| Crystal | System | Functional | Remark | Result |
|---|---|---|---|---|
| pristine (111) facet of Pt | ordered monolayer of the thiol C7H8S (R-SH → RS* + ½ H2, R = benzyl) | rev-vdW-DF2 | not checked against measurements; a small difference, which magnifies errors | energy change per molecule added on taking the packing density from 3.75 to 4.28 per nm² (negative if energy is released) -1.5 eV; energy change per molecule added on taking the packing density from 4.28 to 5.00 per nm² (negative if energy is released) -1.4 eV |
| adsorbate-free MgO(100) | ordered monolayer of the alcohol C12H26O (R-OH → RO* + H*, R = dodecyl, H* on a surface anion) | r2SCAN+rVV10 on rev-vdW-DF2 geometries | not checked against measurements; a small difference, which magnifies errors; at one density or more, protons moved, so the layer isn't quite the equation's product | energy change per molecule added on taking the packing density from 3.25 to 3.79 per nm² (negative if energy is released) -1.6 eV; energy change per molecule added on taking the packing density from 3.79 to 4.55 per nm² (negative if energy is released) -2.6 eV |